compound; space group; functional; ρ_calc [g/cm³]; nearest-neighbor distance averaged over all atoms [angstrom]; lattice parameter along the a axis [angstrom]; unit-cell parameter c [angstrom]; average bond length from Cr to its 6 closest atoms [angstrom]
ZrW2Cr3N6; P312; PBEsol; 10.34; 2.081; 4.872; 5.464; 2.093